Computed values

At the DFT-r2SCAN level, Pt$_4$FeY$_2$Ge$_3$ in P$\bar{4}$m2, No. 115 shows a highest spin moment in any atom-centred sphere of 3.11 Bohr magnetons. According to DFT-r2SCAN, MnCr$_4$ in C2/m, No. 12 has a highest spin moment in any atom-centred sphere of 3.47 Bohr magnetons. According to DFT-r2SCAN, Sc2Mn3Ge in Ama2 has a highest spin moment in any atom-centred sphere of 3.48 Bohr magnetons. According to r2SCAN+U, Co$_4$Li$_3$O$_8$ in R$\bar{3}$m, No. 166 has a highest spin moment in any atom-centred sphere of 1.00 Bohr magnetons. At the DFT-r2SCAN level, Co$_2$Ca$_4$SrN$_4$ in P4/ncc, No. 130 shows a highest spin moment in any atom-centred sphere of 1.59 Bohr magnetons and an altermagnetic stabilisation energy, min E$_{other}$ − min E$_{AM}$ of -0.1 meV per magnetic atom. According to r2SCAN+U, SnCu$_6$O$_8$ in Fm$\bar{3}$m, No. 225 has a highest spin moment in any atom-centred sphere of 0.62 Bohr magnetons and an altermagnetic stabilisation energy, min E$_{other}$ − min E$_{AM}$ of -8.2 meV per magnetic atom. According to r2SCAN+U, Na4Y3MoO8 in R-3m has a highest spin moment in any atom-centred sphere of 1.85 Bohr magnetons. At the DFT-r2SCAN level, Y4Ag in I4/mmm shows a highest spin moment in any atom-centred sphere of 0.14 Bohr magnetons. According to DFT-r2SCAN, Sc3MoC4 in Immm has a highest spin moment in any atom-centred sphere of 0.36 Bohr magnetons. According to r2SCAN+U, SrCoWO6 in C2 has a highest spin moment in any atom-centred sphere of 0.97 Bohr magnetons. At the DFT-r2SCAN level, Gd$_2$Ba$_2$O$_5$ in P4mm, No. 99 shows a highest spin moment in any atom-centred sphere of 6.80 Bohr magnetons. According to r2SCAN+U, Cu$_3$SrO$_4$ in Pm$\bar{3}$n, No. 223 has a highest spin moment in any atom-centred sphere of 0.58 Bohr magnetons and an altermagnetic stabilisation energy, min E$_{other}$ − min E$_{AM}$ of -18 meV per magnetic atom. At the DFT-r2SCAN level, Co$_6$LiP$_4$ in P$\bar{6}$m2, No. 187 shows a highest spin moment in any atom-centred sphere of 0.65 Bohr magnetons. At the DFT-r2SCAN level, Fe$_4$Sb$_{12}$Te in Im$\bar{3}$, No. 204 shows a highest spin moment in any atom-centred sphere of 2.05 Bohr magnetons and an altermagnetic stabilisation energy, min E$_{other}$ − min E$_{AM}$ of -14 meV per magnetic atom. At the r2SCAN+U level, Co$_2$Sr$_3$O$_4$Cl$_2$ in I4/mmm, No. 139 shows a highest spin moment in any atom-centred sphere of 2.47 Bohr magnetons. According to DFT-r2SCAN, Sc3CoAl in C2/m has a highest spin moment in any atom-centred sphere of 0.47 Bohr magnetons. Experiment gives SrCoO3 (cubic perovskite, Pm-3m) an ordered moment of 2.5 μB (single crystal, for Co, high-pressure synthesis). According to r2SCAN+U, strontium cobaltate (SrCoO$_3$) in Pna2$_1$, No. 33 has a highest spin moment in any atom-centred sphere of 0.93 Bohr magnetons, an average spin splitting in the highest 1 eV of occupied states of 0.021 eV, a splitting between spin-up and spin-down bands averaged over the bottom 1 eV of empty states of 0.013 eV and an altermagnetic stabilisation energy, min E$_{other}$ − min E$_{AM}$ of -0.1 meV per magnetic atom. According to DFT-r2SCAN, IrFeLaGe$_2$ in I$\bar{4}$m2, No. 119 has a highest spin moment in any atom-centred sphere of 2.90 Bohr magnetons. According to DFT-r2SCAN, NiFe$_6$P$_4$ in P$\bar{6}$m2, No. 187 has a highest spin moment in any atom-centred sphere of 2.36 Bohr magnetons. According to r2SCAN+U, Mg2FeWO6 in P21/c has a highest spin moment in any atom-centred sphere of 3.36 Bohr magnetons and an altermagnetic stabilisation energy, min E$_{other}$ − min E$_{AM}$ of -4.1 meV per magnetic atom. At the r2SCAN+rVV10 level, Co$_5$La$_{12}$S in C2/m, No. 12 shows a highest spin moment in any atom-centred sphere of 0.32 Bohr magnetons. According to r2SCAN+U, VLi$_5$Cl$_8$ in Cmmm, No. 65 has a highest spin moment in any atom-centred sphere of 1.76 Bohr magnetons. According to DFT-r2SCAN, Ag$_2$Sc$_2$La in P4/mbm, No. 127 has a highest spin moment in any atom-centred sphere of 0.15 Bohr magnetons. According to DFT-r2SCAN, Ir$_5$CrMo$_2$ in Amm2, No. 38 has a highest spin moment in any atom-centred sphere of 2.17 Bohr magnetons. According to r2SCAN+rVV10, NpCoCsSe$_3$ in Cmcm, No. 63 has a highest spin moment in any atom-centred sphere of 3.26 Bohr magnetons and an altermagnetic stabilisation energy, min E$_{other}$ − min E$_{AM}$ of -26 meV per magnetic atom. According to DFT-r2SCAN, TiMg$_2$ in P$\bar{3}$m1, No. 164 has a highest spin moment in any atom-centred sphere of 0.34 Bohr magnetons. At the r2SCAN+U level, vanadium(IV) carbonate (V(CO$_3$)$_2$) in I$\bar{4}$2d, No. 122 shows a highest spin moment in any atom-centred sphere of 0.81 Bohr magnetons, an average spin splitting in the highest 1 eV of occupied states of 0.011 eV, a splitting between spin-up and spin-down bands averaged over the bottom 1 eV of empty states of 0.008 eV and an altermagnetic stabilisation energy, min E$_{other}$ − min E$_{AM}$ of 0.0 meV per magnetic atom. At the DFT-r2SCAN level, CoFeTi$_2$Sb$_2$ in P$\bar{4}$m2, No. 115 shows a highest spin moment in any atom-centred sphere of 1.84 Bohr magnetons. According to DFT-r2SCAN, Cu$_5$Pt$_6$Cr in Immm, No. 71 has a highest spin moment in any atom-centred sphere of 2.75 Bohr magnetons. According to DFT-r2SCAN, Sn$_2$Gd in Cmcm, No. 63 has a highest spin moment in any atom-centred sphere of 7.18 Bohr magnetons. At the DFT-r2SCAN level, GaCoMg$_2$ in P6$_3$/mmc, No. 194 shows a highest spin moment in any atom-centred sphere of 1.08 Bohr magnetons. According to DFT-r2SCAN, hexagonal PuH3 in P63/mmc has a highest spin moment in any atom-centred sphere of 4.12 Bohr magnetons.